Computed values

Q: What does transition-state theory on optB88-vdW//r2SCAN+rVV10 give for bis(tert-butylimido)bis(dimethylamido)molybdenum adsorbed on a full inhibitor layer of acetylacetone (enol) (bound by Hacac + NH2* → C5H7O2* + NH3; 3.4 per nm²) on amorphous Si3N4 with surface densities of 4.3 NH2 and 4.3 NH per nm² (1.16 nm² cell) (remark: not checked against measurements; crowded by its periodic images; one patch of a glass that a learned potential made; the slab has a lower form; with estimated vibrations)?
A: The Arrhenius Ea for molecular desorption at 250 °C is 1.07 eV, the log10[k_des,mol (s⁻¹)] at 150 °C is 6.9, the log10[k_des,mol (s⁻¹)] at 250 °C is 9.4 and the log10[k_des,mol (s⁻¹)] at 350 °C is 11.0.

Q: What does r2SCAN-D4//ωB97X-D3(BJ) give for the electron-induced cleavage of a free RuI2(CO)3 molecule into neutral RuI2(CO)2, the CO⁺ fragment ion and 2 outgoing electrons (remark: not checked against measurements)?
A: The Eth (thermochemical, 0 K) is 15.10 eV.

Q: What does rev-vdW-DF2 give for an ordered monolayer of the alkene C4H8 (Ge-H* + R-CH=CH2 → Ge-CH2CH2R*, R = ethyl) on Ge(100)-(2×1), with one H on each dimer atom (3.13 molecules per nm², 1 per cell) (remark: this kind of calculation missed its lab check)?
A: The monolayer thickness (top atom of the uncoated surface to top atom of the molecules, excluding H) is 3.9 Å.

Q: What does LAK on r2SCAN geometries give for an O atom (bonded to 2 In, 1 Ga and 1 Zn; 2.51 Å from the defect) at an O vacancy (charge 0; the missing O was bonded to 3 In and 1 Zn; nearest metals Zn at 1.5 Å, In at 2.0 Å, In at 2.4 Å, In at 2.7 Å and In at 3.4 Å) in amorphous In-Ga-Zn oxide (In:Ga:Zn = 3:1:2) (remark: such values missed their lab check; a learned potential made the glass; includes a lasting rearrangement of the glass)?
A: The nuclear quadrupole coupling constant C_Q of ¹⁷O is 3.27 MHz.

Task: estimate the binary-encounter-Bethe (BEB) theory on Hartree-Fock orbitals with an ωB97M-V threshold result for gaseous RuF(CO)4 (name: tetracarbonylfluororuthenium) (remark: not checked against measurements; Hartree-Fock's electronic state may differ from DFT's).
Answer: peak total electron-impact ionisation cross-section 15.1 Å² and electron ionization (EI) cross-section peak energy 101 eV

Q: What does rev-vdW-DF2 give for NiCp2 adsorbed on Ni/Si-terminated NiSi(111) precovered with 1.9 (Cp) per nm² (1.54 nm² cell) (remark: this method missed its lab check on clean surfaces)?
A: The binding energy to the surface (negative if bound) is -1.48 eV and the adsorption energy penalty vs. the clean surface (positive = weaker binding) is 0.42 eV.

Task: estimate the HSE06 on r2SCAN+rVV10 geometries result for Br-doped 2H-MoSe2 (P63/mmc, 6.25% of Se sites substituted, 2.0×10²¹ cm⁻³) (bulk layered crystal, periodic array of neutral dopants, at the undoped r2SCAN+rVV10 lattice, no spin-orbit coupling) (remark: not checked against measurements).
Answer: calculated host bandgap before doping 1.388 eV

Task: estimate the r2SCAN-D4//ωB97X-D3(BJ) result for the gas-phase dissociative electron attachment e⁻ + Mo(MeCp)(CO)2(NO) → Mo(MeCp)(CO)2 + NO⁻ (remark: not checked against measurements).
Answer: Eth (thermochemical, 0 K) 3.49 eV

Task: estimate the r2SCAN+rVV10 result for the reaction TiCl4 → TiCl3* + Cl* (with one of the surface's OH pulled off it and onto the Ti, so that the unit has no bond to the surface) on OH-covered Cu2O(100) (5.6 bridging OH per nm²), a model for native Cu oxide (1.43 nm² cell) (remark: not checked against measurements; a product has no bond to the surface, and might desorb).
Answer: final-state energy with products adsorbed, relative to reactants at infinite separation -1.66 eV

Q: What does r2SCAN + T-matrix and Boltzmann transport give for substitutional C on the Hf site in monoclinic hafnium(IV) oxide (P21/c, No. 14) (neutral, C relaxed off the site, like an interstitial beside a vacancy, 1e20 defects/cm³) (remark: this method missed its lab check; the host's anharmonic force constants fit less well than usual)?
A: The mean phonon relaxation rate due to defect scattering at 1.5 THz is 13 ns⁻¹, the mean phonon relaxation rate due to defect scattering at 2 THz is 41 ns⁻¹, the mean phonon relaxation rate due to defect scattering at 3 THz is 100 ns⁻¹, the mean phonon relaxation rate due to defect scattering at 4 THz is 110 ns⁻¹, the mean phonon relaxation rate due to defect scattering at 6 THz is 140 ns⁻¹ and the mean phonon relaxation rate due to defect scattering at 8 THz is 150 ns⁻¹.

Task: estimate the harmonic transition-state theory on RPBE//rev-vdW-DF2 result for *CH3CH → *CH3 + *CH on β-Mo2N(001) (Mo/N-terminated).
Answer: base-10 logarithm of the forward reaction rate constant in s⁻¹ at 200 °C 6.8, base-10 logarithm of the forward reaction rate constant in s⁻¹ at 300 °C 7.9, base-10 logarithm of the forward reaction rate constant in s⁻¹ at 400 °C 8.8 and log10 of the backward rate constant in site⁻¹ s⁻¹ at 300 °C and unit coverages 2.4

Task: estimate the RPBE//rev-vdW-DF2 result for the reaction Ru(C2H5)Cp(CO)2* → Ru(C2H4)Cp(CO)2* + H* on Ru(0001) precovered with 3.8 NH per nm² (1.59 nm² cell).
Answer: ETS relative to the gas-phase reactant 1.38 eV and change in apparent activation energy relative to the clean surface, both measured from the gas phase 0.74 eV

Task: estimate the RPBE//rev-vdW-DF2 result for the reaction Mo(CH2CHCHCH2)3(g) + 8 O2(g) → Mo(s) + CH2CHCHCH2(g) + 8 CO2(g) + 6 H2(g) (remark: this method missed its lab check, putting depositions too far uphill).
Answer: electronic energy change of the reaction, ΔE -32.44 eV, ΔG_rxn (200 °C, each gas at 1 bar) -36.90 eV, ΔG_rxn (300 °C, each gas at 1 bar) -37.65 eV and ΔG_rxn (400 °C, each gas at 1 bar) -38.41 eV

Q: What does harmonic transition-state theory on optB88-vdW//rev-vdW-DF2 give for H loss from cyclo[CH2CH2CH2CH2CH2CH]* to the surface, giving cyclo[CH2CH2CH2CH2CHCH]* + H*, on Rh(211) (remark: the same calculation in rev-vdW-DF2 missed its lab check on barriers)?
A: The base-10 logarithm of the forward reaction rate constant in s⁻¹ at 200 °C is 11.6, the base-10 logarithm of the forward reaction rate constant in s⁻¹ at 300 °C is 11.9, the base-10 logarithm of the forward reaction rate constant in s⁻¹ at 400 °C is 12.1 and the log10 of the backward rate constant in site⁻¹ s⁻¹ at 300 °C and unit coverages is 6.1.

Q: What does r2SCAN-D4/SMD//B3LYP-D4 give for Si nitride Si-N bond cleavage by H3PO4 + H3O⁺ (Si(NH2)2(OH)-NHSiH3 cluster, water as solvent) (3 further explicit waters, etchant at 1 mol/L, its parts already together, associative path) (remark: this method missed its lab check)?
A: The G_rel of the 3rd intermediate (adduct, T = 25 °C, zero at isolated reactants) is -79.2 kJ/mol and the relative Gibbs energy of the post-reaction complex (25 °C, separated reactants as zero) is -146.2 kJ/mol.

Q: What does r2SCAN + Landauer transport give for the body-centred cubic W(110) / S / body-centred cubic W(110) stack with S at 7 × 10¹⁴ cm⁻² (listed from the bottom up, close-packed rows parallel) (remark: this method missed its lab check on sharp joins of pure metals; an idealized interface)?
A: The area-specific resistance is 1.63 fΩ m², the mean electron reflectance is 56.6 % and the area-normalized Landauer conductance is 0.3477 ×10¹⁵ S/m².

Task: estimate the RPBE//rev-vdW-DF2 result for layer of Al adatoms on the (100) surface of Ir (1.19 nm² cell) (remark: not checked against measurements).
Answer: E_f per adsorbate at 11.8 nm⁻² (average, referenced to bulk Al) -1.32 eV and E_f per adsorbate at 13.4 nm⁻² (average, referenced to bulk Al) -1.20 eV

Q: What does B2GP-PLYP-D3(BJ)//ωB97X-D3(BJ) give for the electron-induced cleavage of a free Mo(OH)2 molecule into neutral Mo(OH), the OH⁺ fragment ion and 2 outgoing electrons (remark: not checked against measurements)?
A: The Eth (thermochemical, 0 K) is 17.26 eV.

Q: What does optB88-vdW//rev-vdW-DF2 give for the ligand dissociation step Al(N(CH3)2)F_ads → AlF_ads + N(CH3)2_ads on the Al-terminated Al3Ta(110) slab (remark: this method puts whole depositions too far uphill)?
A: The reaction energy with each species adsorbed separately is 0.67 eV.

Q: What does LAK on r2SCAN geometries give for an O atom (bonded to 2 In and 2 Zn at 1.93 to 2.14 Å) in amorphous In-Zn oxide (In:Zn = 1:1) (defect-free, quenched sample 2) (remark: such values missed their lab check; a learned potential made the glass)?
A: The nuclear quadrupole coupling constant C_Q of ¹⁷O is -1.69 MHz.

Task: estimate the r2SCAN result for N on O's site in amorphous InGaZnO4 (at an O site originally bonded to Ga at 1.81 Å, Zn at 2.00 Å, In at 2.10 Å) (remark: a learned potential made the glass; not checked against measurements, and a related check on crystals missed; a single hole may be bound too weakly; one site in one model).
Answer: effective correlation energy U_eff 0.26 eV

Task: estimate the HSE06 on r2SCAN geometries result for an In atom (bonded to 6 O; 2.82 Å from the defect) at an O vacancy holding one H (charge -1; as H on metal; the missing O was bonded to 4 In; nearest metals Ga at 1.6 Å, In at 2.2 Å, In at 2.3 Å, In at 2.6 Å and In at 3.7 Å) in amorphous In-Ga-O with In:Ga = 3:1 (remark: such values missed their lab check, which had only other elements; a learned potential made the glass; it may ionize in a larger cell; metals trap two of the electrons, and in HSE06 such forms are almost never as stable as charge +1).
Answer: ¹¹⁵In C_Q 138 MHz

Task: estimate the PBE0-D3(BJ)/SMD//B3LYP-D4 result for the cleavage of the Si-N bond in SiF3-NHSiH3 (Si3N4 cluster model) by aqueous F⁻ in the presence of NH4⁺ (3 further explicit waters, etchant at 1 mol/L, its parts already together, associative path) (remark: this method missed its lab check; in ωB97M-V/SMD it lies below a neighboring minimum, so is no barrier from that side).
Answer: free energy of the second transition state (formation of the Si–O bond) relative to the isolated reactants at 25 °C 14.2 kJ/mol and fourth transition-state free energy with respect to infinitely separated reactants (2 hydrogen transfers, 25 °C) -26.3 kJ/mol

Task: estimate the r2SCAN result for Si on N's site in wurtzite GaN (P63mc) (charge -1).
Answer: Si off-centering distance d_off 0.02 Å